Computed values

[r²SCAN+rVV10] Ra3SrTe4 (space group Pm-3m): ρ = 5.91 g/cm^3, energy relative to the most stable decomposition products = 39 meV per atom, cohesive energy = 4.09 eV atom⁻¹
[a test of r²SCAN+U's magnetic order (no splitting calculated)] MnFeO3 (space group Ibca): HSE06-calculated average altermagnetic (AM) splitting of opposite-spin bands = 0.000 eV
[PBE] HfMn2 (space group Fd-3m): K_0 = 192 GPa
[r²SCAN+U] Sr3Fe2TeO9 (space group P-3m1): average volume per atom = 12.4 Å³/atom
[r²SCAN] HfNF (space group P4/nmm): ρ = 8.88 g/cm^3, energy relative to the most stable decomposition products = 60 meV per atom
[r²SCAN] Na2TiO3 (space group Fddd): average volume per atom = 10.7 Å³/atom
[r²SCAN] strontium hexafluorozirconate (SrZrF6) (space group Fm-3m): ρ = 2.79 g/cm^3, energy relative to the most stable decomposition products = 58 meV per atom, cohesive energy = 5.70 eV atom⁻¹
[r²SCAN+rVV10] RbAuBr2 (space group Pnma): theoretical energy band gap = 3.35 eV
[the learned potential PET-OMATPES, at its own relaxed structure and not DFT's] La3Fe2Ti2O12 (space group R3): MLIP-relaxed volume = 12.42 Å³/atom, formation energy ΔE_f with structures relaxed and evaluated by a machine-learned interatomic potential = -2.980 eV atom⁻¹, energy relative to competing phases from a machine-learning potential at its own optimized geometries = 39 meV per atom
[GW (G₀W₀@r²SCAN)] LaPdSbO6 (space group P312), start: r²SCAN: theoretical energy band gap = 3.77 eV
[r²SCAN] Lu4IrAu3 (space group Im-3m): formation energy from the elements = -0.91 eV atom⁻¹
[r²SCAN+rVV10] BiInTe3 (space group R3m): ρ = 7.08 g/cm^3, energy relative to the most stable decomposition products = 20 meV per atom, cohesive energy = 2.86 eV atom⁻¹